- F2 adsorbed on W(110), with half a layer of O in threefold hollows (2×1), coverage 0.88 per nm², reacted: split into 2 × F (on W), 1 F-F bond opened: vdW-DF2 shortest bond from adsorbate F to surface W 2.17 Å
- F-Ge(100) surface (2×1, 1 F on each dimer atom), etch step (*Ge)GeF3 + H2O(g) → *GeH + GeF3(OH)(g) (H2O breaking the last Ge-Ge back bond; once the site has reacted with 2 F2), A_cell = 1.28 nm²: HSE06-D3(BJ)//r2SCAN+rVV10 (remark: r2SCAN+rVV10 missed its lab check on barriers; a barrierless path may exist; a higher saddle may lie on the way; may include the relief of strain in an etched pit; other bonds change too; the saddle covers only a later part of the step; the saddle covers only part of the step) reverse barrier (from the adsorbed products) 0.81 eV
- reaction SiH4* → SiH3* + H* on Si-terminated IrSi(011) (axes b < a < c) precovered with 2.5 CH2CHCH2 per nm², slab cell with a surface area of 1.57 nm²: rev-vdW-DF2 (remark: not checked against measurements) reaction energy (each species adsorbed separately) -1.98 eV
- low quartz (SiO2), Hf(Si)-Va(Si) complex, ground-state configuration in each charge state: DD-r2SCAN (remark: depends on the cell's size; not checked against measurements) relaxation volume (charge 0) 1.9 Å³, slope of the formation energy with tensile biaxial strain in the (001) plane (charge 0) -56 meV/%, slope of the formation energy with tensile strain under uniaxial stress along [100] (charge 0, minimum over orientations) -52 meV/%, slope of the formation energy with tensile strain under uniaxial stress along [100] (charge 0, maximum over orientations) -8 meV/%
- the aqueous cleavage of the Si-O bond of Si(CH2CH2CF3)(OH)2-OSiH3 (a cluster model of a low-k film or a silane's monolayer) by water, 3 further explicit waters, in pure water, associative path: ωB97M-V/SMD//B3LYP-D4 (remark: this method missed its lab check) electronic energy of the reactant complex relative to the separated reactants -41.2 kJ/mol, electronic energy of the first transition state relative to the separated reactants (Si-O forms and 2 H transfers) 37.6 kJ/mol, electronic energy of the intermediate relative to the separated reactants (adduct) 33.5 kJ/mol, electronic energy of the second transition state relative to the separated reactants (Si-O breaks and H transfer) 36.8 kJ/mol, electronic energy of the product complex relative to the separated reactants -24.5 kJ/mol
- Ta2O5 glass, reaction Ta-O + CH3OH → Ta-OCH3 + H-O of one molecule with one Ta-O bond, for one 1.9 Å Ta–O bond chosen for its low-energy transition state, attacked Ta coordinated by 6 O, leaving O by 2 Ta, Ta–O–Ta angle 130°: r2SCAN on r2SCAN+rVV10 geometries (remark: the same calculation in r2SCAN+rVV10 missed its lab check on reaction energies; a learned potential made the glass; other bonds change too; the search is unsure in glasses with a metal; the attacked bond doesn't fully break) reaction energy (from the free gas and the empty glass, negative if favourable) -0.12 eV
- non-crystalline In-Zn oxide of metal composition In:Zn = 2:1, O atom (bonded to 3 In and 1 Zn; 2.75 Å from the defect) at interstitial H (charge -1; as a hydroxyl; nearest metals In at 2.4 Å, In at 2.7 Å, In at 2.7 Å, In at 2.8 Å and Zn at 2.8 Å): r²SCAN (remark: not checked against measurements; a learned potential made the glass; the structure isn't a minimum in HSE06; it may ionize in a larger cell; metals trap two of the electrons, and in HSE06 such forms are almost never as stable as charge +1; without the cell's charged background, about 0.2 eV higher per unit of positive charge; with the core hole its sign may differ) initial-state O 1s binding-energy shift (relative to its element's mean in the defect-free film) 0.03 eV, initial-state O 1s binding-energy shift (relative to the same atom without the defect) 0.03 eV
- clean Cu2O(111) surface, Si atom (in Cl3Si; bonded to 3 Cl, and to O of the surface) of reacted SiCl4 (split into Cl3Si (on Cu and O) and Cl (on Cu)), at a coverage of 0.81/nm²: PBEsol ΔSCF on r2SCAN+rVV10 geometries (remark: not checked against measurements; another termination may be more stable; the surface is metastable, as it has a lower form; includes a rearrangement of the slab; other products may be lower; less sure, as electrons probably drifted into a level that the hole pulls down) core-level Si 2p3/2 binding-energy shift (relative to Si bonded to 4 Cl in gaseous SiCl4) -1.58 eV
- beta-Ga2O3, N(O)-S(O) complex, charge 0, spin 1/2, on the O site with 3 Ga at a mean 1.91 Å and the O site with 3 Ga at a mean 1.87 Å, about C1 symmetry, nucleus: Ga with 1 N at 1.94 Å and 5 O at 1.95 to 2.14 Å, 1.94 Å from the atom with the most spin: DD-PBE0 on HSE06 geometries (remark: this charge is never the stable one) quadrupole coupling eQVzz/h of ⁶⁹Ga -27.7 MHz, net spin on the atom (in its Voronoi cell) -0.004 electrons
- Si(100)-(2×1), with one NH2 and one H on each dimer, and every NH2 on the same side of the row, etch step (*Si)2(*SiH)Si(NH2) + HF(g) + HF(g) → (*Si)2(*SiH)SiF + HF(g) + NH3(g) (HF replacing NH2, with a second HF as the proton's relay), 1.18 nm² cell: rev-vdW-DF2//r2SCAN+rVV10 (remark: r2SCAN+rVV10 missed its lab check on barriers; a higher saddle may lie on the way; the saddle covers only a later part of the step; the saddle covers only part of the step) reverse barrier (from the adsorbed products) 0.21 eV
- ZrSiO4 glass, one H2O molecule, at one cell's bottleneck, in a ring of 4 Zr, 2 Si and 6 O atoms, centred 2.03 Å from the nearest atom of the undisturbed glass, closest contact H to O 1.63 Å: r2SCAN on r2SCAN+rVV10 geometries (remark: not checked against measurements; a learned potential made the glass; for the intact gas, which may also react with the glass; a lower path may be missing) barrier to permeation (highest point of the easiest path through the glass, relative to the free gas) 1.09 eV, barrier to diffusion (highest point of the easiest path through the glass, relative to the lowest site) 2.24 eV
- rock-salt MgO with 2 Zn for Mg in 16 formula units, one quasi-random cell, stress-free, space group Fmmm, pseudocubic axes a ≤ b ≤ c, single domain at 0 K and fixed strain: LDA (remark: the same calculation in r2SCAN+rVV10 missed its lab check; r2SCAN+rVV10 misses the rise in permittivity seen in real (Be,Mg)O films) mean static permittivity 10.6, static permittivity along a 10.6, static permittivity along b 10.6, static permittivity along c 10.6
- Cl2 adsorbed on bare Ni(111), coverage 1.20 per nm², reacted: split into 2 × Cl (on Ni), 1 Cl-Cl bond opened: vdW-DF2 shortest bond from adsorbate Cl to surface Ni 2.38 Å
- subsurface interstitial O under the Ir(111) surface, the most weakly bound atom of an adsorbed layer of 15.5 O atoms/nm² (9 per cell), with the others left on the surface, most stable site 2.15 to 4.3 Å deep: rev-vdW-DF2 height of O above the clean surface's top atoms -3.69 Å, distance from O to the nearest Ir 1.95 Å, distance from O to the nearest other O of the layer 5.34 Å, Bader charge of O -0.85 e
- β-Si3N4(0001) with 6.0 F and 6.0 NH per nm², Cl atom (bonded to Hf; one of 4 alike) of intact adsorbed HfCl4, coverage 0.67 per nm²: PBEsol ΔSCF on r2SCAN+rVV10 geometries (remark: its lab check passed, but had no case like this) core-level Cl 2p3/2 binding energy (from the vacuum level of the adsorbate-free surface, calibrated to one measured line) 204.69 eV
- Hf on Zn's site near the interface of amorphous HfO2 on amorphous InGaZn4O7, 4.1 Å into the amorphous InGaZn4O7 from interface 1, at a site bonded to 4 O: r²SCAN (remark: one site in one model; shallow levels aren't counted) stable charge across the gap of amorphous InGaZn4O7 2 e
- BP [F-43m], in shear on (111) along [11-2], other stresses relaxed: r²SCAN (remark: this method missed its lab check; another distortion may set in much earlier) ideal shear strength (first peak of the true stress) 29.4 GPa, ratio of the ideal strength to the shear modulus 0.185
- HfZrO4 [Pc], Ta on Hf's site next to interstitial H, polar orthorhombic phase, Hf and Zr in alternate (001) planes, charge +1, spin 1/2, about C1 symmetry, nucleus: O with 1 Ta at 2.08 Å, 2 Zr at 2.13 to 2.26 Å and 1 Hf at 2.30 Å, 2.08 Å from the atom with the most spin: HSE06 (remark: this charge is never the stable one) isotropic ¹⁷O hyperfine coupling a 2.35 MHz, axial ¹⁷O hyperfine coupling b (A∥ = a + 2b) -2.49 MHz, quadrupole coupling eQVzz/h of ¹⁷O -1.55 MHz, field-gradient asymmetry η 0.69, net spin on the atom (in its Voronoi cell) 0.022 electrons
- the aqueous cleavage of the Mo-O bond of MoO2(OH)-OMoO2OH (a cluster model of MoO3) by H2PO4⁻, 3 further explicit waters, etchant at 1 mol/L, a path on which the metal first binds the new group: r2SCAN-D4/SMD//B3LYP-D4 (remark: this method missed its lab check; includes the metal's uptake of water; the metal may hold too few waters; forms with a further bridge, which can be much lower, were left out) Gibbs energy of the first intermediate relative to the separated reactants (with the bond whole and a new group other than water on the metal, 25 °C) -54.0 kJ/mol, Gibbs energy of the second transition state relative to the separated reactants (H transfer, 25 °C) -25.5 kJ/mol, Gibbs energy of the second intermediate relative to the separated reactants (with the bond whole and a new group other than water on the metal, 25 °C) -39.2 kJ/mol, Gibbs energy of the third transition state relative to the separated reactants (Mo-O breaks, 25 °C) -16.8 kJ/mol
- reaction Al(Me-amd)(C2H5)* → Al(C2H5)* + Me-amd* on Al/Cu-terminated θ-CuAl2(101), Me-amd: N,N'-dimethylacetamidinate: harmonic transition-state theory on RPBE//rev-vdW-DF2 (remark: DFT didn't follow the whole path) log10 of the forward rate constant in s⁻¹ (200 °C) 5.0, log10 of the forward rate constant in s⁻¹ (300 °C) 6.3, log10 of the forward rate constant in s⁻¹ (400 °C) 7.3, log10 of the backward rate constant in s⁻¹ (300 °C, per site at unit coverages) 7.5
- amorphous 1:2:1 indium-gallium-zinc oxide, O atom (neighbours Zn at 1.99 Å (which has 4 O), In at 2.16 Å (6 O), Ga at 2.18 Å (5 O), In at 2.23 Å (6 O)), pristine, quenched model 5, 1 eV broadening, energies calibrated against the measured ZnO peak: r2SCAN with a full core hole (remark: such values missed their lab check; a learned potential made the glass) onset of the O K-edge absorption (where the cross-section reaches 0.25 Mb) 531.70 eV, centroid of the O K-edge absorption (over 528 to 548 eV) 538.12 eV, peak energy of the O K-edge absorption (1st of 2 peaks) 533.9 eV, peak energy of the O K-edge absorption (2nd of 2 peaks) 538.3 eV
- amorphous InGaZnO4 with an amorphous Al2O3 overlayer, Al atom (bonded to 4 O at 1.73 to 1.82 Å; 3.0 Å from the defect's centre; 5.4 Å into the amorphous Al2O3 from the interface) at In on Al's site (charge 0; 5.1 Å into the amorphous Al2O3 from the interface) in a stack: r2SCAN ΔSCF on HSE06 geometries (remark: atoms' shifts narrowly missed their lab check; one small model of the interface; the frozen core made Al's shifts 12% off in test molecules) core-level Al 2p binding-energy shift (relative to the same atom without the defect) 0.39 eV
- rhombohedral perovskite LaAlO3, Fe(Al) center: r²SCAN unpaired electrons (charge +2) 3, unpaired electrons (charge 0) 5, unpaired electrons (charge -1) 4, local moment on the Fe atom (charge +2, in its PAW sphere) 2.54 μB, local moment on the Fe atom (charge 0, in its PAW sphere) 4.10 μB, local moment on the Fe atom (charge -1, in its PAW sphere) 3.59 μB
- non-crystalline In-Ga oxide of metal composition In:Ga = 1:1, In atom (bonded to 5 O; 3.27 Å from the defect) at interstitial H (charge -1; as H on metal; nearest metals Ga at 1.5 Å, In at 2.3 Å, Ga at 3.2 Å, In at 3.3 Å and Ga at 3.3 Å): r²SCAN (remark: such values missed their lab check, which had only other elements; a learned potential made the glass; usually not the lowest form at this charge) quadrupole coupling C_Q of ¹¹⁵In 185 MHz, field-gradient asymmetry η 0.66